## orthorhombic (H3O)F (Pnma, orthorhombic)
AFQMC on cohesion (with the RPA's size correction) results
cohesive energy from auxiliary-field quantum Monte Carlo: 3.47 eV/atom
relative correlation contribution to the cohesive energy: 35 %

## CsRbO (F-43m)
AFQMC on cohesion (with the RPA's size correction) results
cohesive energy from auxiliary-field quantum Monte Carlo: 2.51 eV/atom
relative correlation contribution to the cohesive energy: 67 %

## monoclinic PbGe(AsO4)2 (C2/m, monoclinic)
AFQMC on cohesion (with the RPA's size correction) results
cohesive energy from auxiliary-field quantum Monte Carlo: 4.47 eV/atom
relative correlation contribution to the cohesive energy: 51 %

## LiCdBO3 (P-1)
AFQMC on cohesion (with the RPA's size correction) results
cohesive energy from auxiliary-field quantum Monte Carlo: 5.01 eV/atom
relative correlation contribution to the cohesive energy: 31 %